Compound	Symmetry	System	Functional	Result
pyrochlore Lu2Ti2O7	-	-	HSE06	computed smallest direct gap 4.287 eV
ordered NiGe0.5Si0.5	Pmc21	biaxial ε∥ = -2.4%, (001) plane	rev-vdW-DF2	average volume per atom 12.7 Å3/atom
CuPt-ordered In0.5Al0.5P	-	biaxial ε∥ = -2.4%, (0001) plane	GFN1-xTB (tight binding)	energy relative to the unstrained structure 11.94 meV atom⁻¹; average in-plane normal stress (+ tensile, − compressive) -3.447 GPa
GaTe	-	nanosheet	HSE06	computed VBM–CBM gap 2.27 eV